Computed values

r²SCAN+U+rVV10 run on NaNi3O6 (space group C2/m, no. 12) finished: formation energy = -1.0 eV per atom
r2SCAN run on Ta2FeOsAl2 (31-2) surface (space group C2/m, no. 12) finished: surface energy σ = 2.6 J/m²
LDA run on magnesium pyroarsenate (space group P21/c, no. 14), neutral missing O atom (VO) finished: total magnetic moment change ΔM upon vacancy formation = 0.00 Bohr magnetons
r²SCAN+rVV10 run on MoTeSe (space group Pnnm, no. 58) finished: G = 30 GPa, Young's modulus of elasticity = 73 GPa